{"formula": "Sb6SeTe8", "sg": "C2/m", "xc": "r²SCAN+rVV10", "remark": "doubtful: it includes the strain energy of another functional's geometry", "ΔHf [eV per atom]": -0.15}
{"formula": "TaYN2", "sg": "Pnma", "xc": "r²SCAN+SOC", "remark": "doubtful: it includes the strain energy of another functional's geometry", "ΔHf [eV per atom]": -1.64}
{"formula": "Na2NiPbO4", "sg": "P2/m", "xc": "PBEsol", "ΔHf [eV per atom]": -1.16}
{"formula": "Ti2ZrGeO8", "sg": "Cmm2", "xc": "HSE06", "ΔHf [eV per atom]": -2.86}
{"formula": "hexagonal Ga2S3", "xc": "LDA", "remark": "doubtful: it includes the strain energy of another functional's geometry", "ΔHf [eV per atom]": -0.80, "measured": "Ga2S3 (Cc): formation enthalpy = -516.3 kJ/mol (298 K)"}
{"formula": "Hf3SnO8", "sg": "P-43m", "xc": "HSE06", "ΔHf [eV per atom]": -3.18}
{"formula": "Sn2Se3", "sg": "R-3m", "xc": "PBEsol+D3(BJ)", "ΔHf [eV per atom]": -0.44}
{"formula": "Cu2PtRh", "sg": "R3m", "xc": "HSE06", "remark": "doubtful: it includes the strain energy of another functional's geometry", "ΔHf [eV per atom]": -0.07}
{"formula": "Sr2GeO4", "sg": "P21/c", "xc": "HSE06", "ΔHf [eV per atom]": -2.62}
{"formula": "Mo2VReS8", "sg": "Imm2", "xc": "LDA", "remark": "doubtful: it includes the strain energy of another functional's geometry", "ΔHf [eV per atom]": -1.04}
{"formula": "ScRuNiZn", "sg": "F-43m", "xc": "HSE06", "remark": "doubtful: it includes the strain energy of another functional's geometry", "ΔHf [eV per atom]": -0.40}
{"formula": "PtRuTa2", "sg": "I4/mmm", "xc": "MACE-MPA-0 (machine-learned potential)", "ΔHf [eV per atom]": -0.47}
{"formula": "ordered Hf0.5Ti0.5Pd2O6", "sg": "C2/m", "xc": "LDA", "remark": "doubtful: it includes the strain energy of another functional's geometry", "ΔHf [eV per atom]": -1.59}
{"formula": "Ir7Ga", "sg": "Fm-3m", "xc": "SevenNet-l3i5 (machine-learned potential)", "ΔHf [eV per atom]": -0.10}
{"formula": "Mo3Ta5", "sg": "C2/m", "xc": "LDA", "remark": "doubtful: it includes the strain energy of another functional's geometry", "ΔHf [eV per atom]": -0.13}
{"formula": "RuMoV", "sg": "P4/nmm", "xc": "r²SCAN+D3(BJ)", "ΔHf [eV per atom]": -0.14}
{"formula": "Ag2BeSiSe4", "sg": "I-4", "xc": "LAK", "ΔHf [eV per atom]": -0.48}
{"formula": "Pd2PtFe9", "sg": "P-3m1", "xc": "r2SCAN", "remark": "doubtful: it includes the strain energy of another functional's geometry", "ΔHf [eV per atom]": -0.02}
{"formula": "ZnPd14Sc", "sg": "P4/mmm", "xc": "TM", "remark": "doubtful: it includes the strain energy of another functional's geometry", "ΔHf [eV per atom]": -0.29}
{"formula": "AuV4AsN2", "sg": "P-6m2", "xc": "PET-MAD-S 1.6 (machine-learned potential)", "ΔHf [eV per atom]": -0.79}
{"formula": "Al2GaIn3As5P", "sg": "Cm", "xc": "PET-OMAD-S (machine-learned potential)", "ΔHf [eV per atom]": -0.29}
{"formula": "WNbTa2C4", "sg": "R3m", "xc": "r²SCAN+SOC", "remark": "doubtful: it includes the strain energy of another functional's geometry", "ΔHf [eV per atom]": -0.48}
{"formula": "La2OSe2", "sg": "Cmc21", "xc": "HSE06", "ΔHf [eV per atom]": -2.74}
{"formula": "SrHfPt", "sg": "P4/nmm", "xc": "PBEsol", "ΔHf [eV per atom]": -0.70}